Computed values

Crystal & Symmetry & System & Functional & Remark & Result & lab value \\
\hline
rocksalt titanium(III) nitride & Fm$\bar{3}$m, #225 & neutral V$_{N}$ defect, nitrogen-rich, 32 atoms/cell & DFT-PBE & - & formation energy 2.58 eV & - \\
R8 Ge & R-3 & neutral Ge vacancy (site 1 of 2), 32-atom cell, from the pure elements & DFT-PBE & - & formation energy 1.23 eV & - \\
anti-litharge copper monoiodide & - & sheet, 3 monolayers & DFT (LDA) & - & electron affinity 2.75 eV & CuI (F-43m): electron affinity = 3 eV \\
Cs6Y2ScAs3Se3 & P-62m & - & PET-OMAD-S (machine-learned potential) & - & highest zone-centre vibration of the computed cell 265.0 cm⁻¹; energy of mixing from Cs2YAsSe and Cs2ScAsSe in the P-6m2 structure -1.255 meV/atom & - \\
InGaPSb (11$\bar{2}$0) & R3m, #160 & 8.4 Å thick film & PW91 & - & calculated smallest direct gap 1.006 eV & - \\
gallium monoselenide & - & neutral V$_{Se}$ defect in a sheet, in-plane strain ε$_{xx}$ = ε$_{yy}$ = -0.8%, 36 atoms per cell & DFT (LDA) & - & calculated widest gap near the Fermi level 0.905 eV; calculated gap between filled and empty levels 0.905 eV & - \\
intermetallic CoCu$_3$ (11$\bar{2}$0) & R$\bar{3}$m, #166 & 5.0 Å thick film & DFT-PBEsol & - & magnetic moment 0.42 μB per atom & - \\
zirconium titanium tantalum nitride ZrTiTaN$_3$ & P3m1, #156 & vanadium replacing Ta, substituted fraction x = 1/4 & MACE-MPA-0 (machine-learned potential) & - & substitution energy -0.12 eV & - \\
intermetallic Mn$_2$Fe$_2$Co & C2/m, #12 & - & WC & - & density of states within about 0.2 eV of the Fermi level 1.294 states/eV per atom; spin polarisation near the Fermi level 18.62 %; largest spin moment on one atom 2.293 μB & - \\
BaMg4Si3 & P4/mmm & - & PBE+D4 & - & density of states within about 0.4 eV of the Fermi level 0.170 states/eV per atom & - \\
AgCuAs2S2 & Pmn21 & (100) surface, 7.6 Å film & PET-OMat-S (machine-learned potential) & - & surface energy 0.33 J/m² & - \\
GaN & - & (110) film, about 11 Å thick, with B for the outermost Ga & PBE0@PBE & - & ionization energy 7.48 eV & - \\
magnesium mercury zinc oxide MgHg$_2$Zn$_3$O$_6$ & C2, #5 & (100) slab, 10.1 Å thick film & DFT-PBEsol & - & mean distance to the nearest neighbour 1.958 Å; distance between the film's outermost nuclei 8.537 Å; shortest distance between two atoms 1.865 Å & - \\
magnesium cadmium zinc oxide MgCdZn$_2$O$_4$ & P3m1, #156 & - & MACE-MPA-0 (machine-learned potential) & without LO-TO splitting & highest zone-center phonon 546 cm⁻¹ & - \\
aluminum rhodium tantalum oxide AlRhTa$_2$O$_8$ & Imm2, #44 & - & DFT-PBEsol & doubtful & hole mass (harmonic mean over directions) 1.497 m_e & - \\
yttrium scandium nitride YScN$_2$ & P4/mmm, #123 & - & DFT-PBE & - & elastic constant C44 138.6 GPa & - \\
Pb3S2Te & P-3m1 & Cl substituting for Te, 1 in 4 & LAK & doubtful: it includes the strain energy of another functional's geometry & substitution energy -0.94 eV & - \\
orthorhombic LaInO3 & Pnma & (001) surface, 8.7 Å film & DFT-PBE & - & electron affinity 3.54 eV & - \\
intermetallic BaFe$_2$Al$_9$ & P6/mmm, #191 & Cu$_{Fe}$ defect, 25% Cu doping & MS2 & - & density of states within about 0.4 eV of the Fermi level 0.284 states/eV per atom & - \\
MgAu2TiGe2 & R3m & Sb substituting for Ge (4-fold site), 12.5% Sb & DFT-PBEsol & doubtful & net spin moment of the cell 0.339 μB; largest spin moment on one atom 0.068 μB & - \\
yttrium scandium aluminum nitride YSc$_2$AlN$_4$ & R3m, #160 & - & DFT (LDA) & - & lattice constant a 3.151 Å; lattice constant c 30.64 Å & - \\
SnGeSe$_2$ & Pmc2$_1$, #26 & sheet, 1-layer & rev-vdW-DF2 & doubtful & electron affinity 3.85 eV & - \\
HInO$_2$ (100) & Pmn2$_1$, #31 & 6.7 Å thick film & PBE+D4 & - & ionization energy 6.67 eV & - \\
tantalum niobium vanadium nitride TaNb$_2$V$_3$N$_6$ & P$\bar{6}$m2, #187 & - & PET-OMAD-S (machine-learned potential) & - & shear modulus (Hill average) 222.5 GPa; Young's modulus (Hill average) 538.2 GPa; elastic constant C11 581.3 GPa; elastic constant C12 155.7 GPa; elastic constant C13 140.0 GPa; elastic constant C33 757.7 GPa & - \\